Computed values

Li4Sr4As3P (Pm) was studied in hybrid DFT (HSE06), where its minimum distance from As to its nearest neighbors equals 2.655 Å and its longest center-to-vertex distance in the As coordination polyhedron equals 3.232 Å. Within HSE06+D3, AsNS2F6 (C2/m) (at 8 GPa) (remark: doubtful: two programs disagree under rev-vdW-DF2) is found to have a minimum distance from As to its nearest neighbors of 1.731 Å and a longest center-to-vertex distance in the As coordination polyhedron of 1.731 Å. Within DFT (r2SCAN), Ga5AlN2As4 (Cm) is found to have a minimum distance from As to its nearest neighbors of 2.376 Å and a longest center-to-vertex distance in the As coordination polyhedron of 2.524 Å. InAl3P2SbAs (Cm) was studied in hybrid DFT (HSE06), where its minimum distance from As to its nearest neighbors equals 2.447 Å and its longest center-to-vertex distance in the As coordination polyhedron equals 2.484 Å.